| Compound | Symmetry | Case | Theory | Remark | Result |
|---|---|---|---|---|---|
| Zr2TiS4Se2 | Cm | sheet, 2 layers | r2SCAN+D3(BJ) | doubtful | m_h* (harmonic average over directions) 0.216 m0 |
| orthorhombic Zr₃CrO | #63 | - | DFT-PBEsol | - | formation energy per atom -1.06 eV atom⁻¹ |